crystal; system; method; remark; shortest bond length Ti-N [Å]; longest bond length Ti-N [Å]; bond length Ti-O (to the adsorbate) [Å]
pristine TiN(100); "surface Ti atom (bonded to 5 N, and to O of the adsorbate; level with the adsorbate-free surface's top heavy atom) beside intact adsorbed N2O, adsorbed at a surface density of 0.86 × 10¹⁴ per cm²"; r²SCAN+rVV10; at best metastable, as a reacted form is lower; 2.08; 2.20; 2.14